| crystal | symmetry | functional | absorption of a small sphere in water (400 to 700 nm) [μm²/μm³] | absorption of a small sphere in water (700 to 1350 nm) [μm²/μm³] |
|---|---|---|---|---|
| BaSrMgAg | F-43m | DFT (r2SCAN) | 28 | 15 |
| Th3Ni3Sn4 | I-43d | DFT (r2SCAN) | 12 | 6.1 |
| Ba5Rh2Zn5 | C2/m | DFT (r2SCAN) | 25 | 7.5 |
| ZrNiRhIr | Pmmm | DFT (r2SCAN) | 8.1 | 4.8 |